CdBeSe2 [Cm], external pressure of 1 GPa | r²SCAN | static permittivity: 9